Calculated properties

* Pca2₁ HfO2 with 6.25% Sr on cation sites, compensated by vacancies on 3.12% of O sites, (001) layer under equibiaxial strain of +2%, one Hf30Sr2O62 special quasi-random cell, domain-wall-free polarization reversal through the tetragonal phase: r²SCAN+rVV10 (remark: not checked against measurements; the tetragonal structure is distorted; the reversed state isn't stable) energy barrier to the tetragonal phase 31.5 meV per formula unit
* polar orthorhombic (Pca21) Hf0.5Zr0.5O2 with La on 12.5% of the cation sites and compensating vacancies on 3.12% of the O sites, (001) film at 0% biaxial strain, one quasi-random Hf14Zr14La4O62 cell, uniform polarization reversal through the tetragonal structure: r²SCAN+rVV10 (remark: not checked against measurements; the tetragonal structure is distorted; the reversed state isn't stable) energy barrier to the tetragonal phase 8.6 meV per formula unit